Simulation summary

1. ZnAgAsO4 (space group Cmcm): r2SCAN+D3(BJ) (remark: doubtful) direction-averaged hole mass m_h (harmonic mean) 3.244 mₑ